- rearranged form of amorphous SiO2 with free OH, then modified (added HF: 5.5 per nm²), recoil ejection of OSiF2(OH) from the surface, kick along the outward normal to the group OSiF2(OH) as a whole, which has 1 O-Si bond to the surface and whose O lies 2.54 Å below the highest atom, 1.45 nm² cell at 0 K, one trajectory after a recoil of 14.4 eV: r2SCAN molecular dynamics (remark: a learned potential made the glass) kinetic energy of the OSiF2(OH) along the normal (at 134.36 fs) 1.24 eV, kinetic energy of the OSiF2(OH) along the normal (at 166.43 fs) 1.07 eV, kinetic energy of the OSiF2(OH) along the normal (at 203.07 fs) 0.97 eV